Simulation summary

A (110)-cut slab of ZnSe (thickness: approx. 12 Å) was studied in PBEsol, where its valence band maximum below the vacuum level equals 5.67 eV.
A (100)-oriented surface of tetragonal HfO2 (12.4 Å thick film) was studied in HSE06@PBE, where its valence band maximum below the vacuum level equals 6.60 eV.
A (100)-oriented surface of CdKSb [P4/nmm, #129] (7.2 Å thick film) was studied in PBEsol, where its valence band maximum below the vacuum level equals 3.39 eV.
Within HSE06@PBE, a (001) film of PbSe (about 9 Å thick, with Ge for the outermost Pb) is found to have a valence band maximum below the vacuum level of 5.50 eV.
Within optB88-vdW, a sheet of PtS2 [P-3m1] (1 layer) is found to have a valence band maximum below the vacuum level of 6.53 eV.
Within r2SCAN+D3(BJ), a 2D slab of Bi2S2Se (remark: doubtful) is found to have a valence band maximum below the vacuum level of 6.34 eV.
Within r2SCAN+D3(BJ)-ATM, a (010)-oriented surface of AlGa3As2P2 [Cm, #8] (3.9 Å thick film) is found to have a valence band maximum below the vacuum level of 5.73 eV.
A 2D slab of GaInTe2 was studied in HSEsol (remark: doubtful), where its valence band maximum below the vacuum level equals 5.89 eV.